[r2SCAN+U] RbCeSn2Cl8 (space group C2/m): E_form = -1.81 eV per atom
[r2SCAN] scandium vanadium cobalt carbide Sc₂V₄Co₃C₃ (space group C2/c, no. 15): E_form = -0.46 eV per atom
[r2SCAN+rVV10] potassium calcium cadmium phosphide K₂CaCdP₂ (space group Ibam, no. 72): E_form = -0.73 eV per atom
[r2SCAN] intermetallic Ca₃MgCu (space group P2₁/m, no. 11): E_form = -0.03 eV per atom
[r2SCAN+rVV10] calcium ytterbium antimonide Ca₃YbSb₃ (space group Cc, no. 9): E_form = -1.23 eV per atom
[r2SCAN+U] copper iron oxide Cu₆FeO₈ (space group Fm-3m, no. 225): E_form = -0.85 eV per atom
[r2SCAN] CCuNa₂O₇P (space group P2₁/m, no. 11): E_form = -1.81 eV per atom
[r2SCAN] rubidium palladium sulfide RbPd₂S₃ (space group R-3m, no. 166): E_form = -0.73 eV per atom